crystal & symmetry & case & functional & remark & result \\
\hline
bixbyite In2O3 & Ia-3 & Ni on In's site, charge 0, spin 1/2, on the In site with 6 O at a mean 2.18 Å, about Ci symmetry, nucleus: In with 6 O at 2.14 to 2.27 Å, 3.3 Å from the atom with the most spin, mean of 2 alike & HSE06 & - & ¹¹⁵In nuclear quadrupole coupling constant 166 MHz; EFG asymmetry parameter η 0.74; site spin magnetisation (Voronoi-cell integration) 0.000 electrons; PAW-sphere s spin population of the atom -0.001 electrons \\
InGaZnO4 & P2/m & S on O's site, Ga and Zn ordered in rows, charge +3, spin 1/2, on the O site with 3 In and 1 Zn at a mean 2.12 Å, about C1 symmetry, nucleus: In with 6 O at 2.13 to 2.23 Å, 3.42 Å from the atom with the most spin & DD-PBE0 on HSE06 geometries & this charge is never the stable one & ¹¹⁵In nuclear quadrupole coupling constant 165 MHz; site spin magnetisation (Voronoi-cell integration) -0.003 electrons \\